Simulation summary

Pca2_1 Hf0.5Zr0.5O2(111) ferroelectric capacitor with Mo(111) electrodes under short-circuit boundary conditions, 6 cation layers, ordered cation arrangement, mismatch taken up by straining the bcc Mo, abrupt interfaces, no domain walls, P = 0 taken at cubic fluorite; LDA on r2SCAN+rVV10 geometries (remark: the same calculation in r2SCAN+rVV10 missed its lab check; the electrode is strained by up to 7.2%; includes any change in the interface's bonding); change in electron Schottky barrier height on polarization reversal (P away from minus toward the electrode) -0.23 eV
short-circuited SrRuO3/BaTiO3/SrRuO3 (001) capacitor with a tetragonal P4mm film and SrO-terminated electrodes, thickness 13 cation planes, terminated by TiO2, SrRuO3 in the cubic perovskite structure strained to match the ferroelectric, abrupt junctions, single-domain state; spin-polarized r2SCAN+rVV10 on geometries relaxed without spin (remark: the same calculation in r2SCAN+rVV10 missed its lab check; includes any change in the interface's bonding); change in electron Schottky barrier height on polarization reversal (P away from minus toward the electrode) 0.56 eV
a shorted capacitor of wurtzite Al0.67Sc0.33N (0001) between Pt(111) electrodes, 8 cation planes thick, ordered alloy with zigzag chains of the rarer cation, fcc Pt strained to fit the film, abrupt single-domain model, with Si in place of all the outermost cations at its top interface, at the top electrode; r2SCAN+rVV10 (remark: this method missed its lab check; an electrode reconstructed; includes any change in the interface's bonding); change in electron Schottky barrier height on polarization reversal (P away from minus toward the electrode) -0.70 eV; change in electron Schottky barrier height on polarization reversal, scaled to a thick film (P away from minus toward the electrode) -0.68 eV; effective charge-screening length l_eff -0.028 Å
wurtzite-phase AlN(0001) layer between two rhodium (111) contacts held at the same potential, 8-cation-layer film, fcc Rh electrodes strained to the film's lattice, monodomain, sharp interfaces; PBEsol with a finer k-mesh on r2SCAN+rVV10 geometries (remark: the same calculation in r2SCAN+rVV10 missed its lab check; includes any change in the interface's bonding); change in electron Schottky barrier height on polarization reversal (P away from minus toward the electrode) 0.06 eV